Calculations on electron-impact dissociative attachment of BClBr gas forming BBr and Cl⁻ with PBE0-D3(BJ)//ωB97X-D3(BJ) (remark: not checked against measurements) yield a thermochemical threshold E_th(0 K) of 0.33 eV.